First-principles data

## NbRh (Cmmm)
r2SCAN+D3(BJ) results
calculated band gap: 0.0 eV
expt.: NbRh (phase not stated): band gap 0 eV (a metal, no gap)

## AlB<sub>3</sub>N<sub>3</sub>As (Pm, No. 6)
r2SCAN results
density of states within about 0.2 eV of the Fermi energy: 0.127 states/eV per atom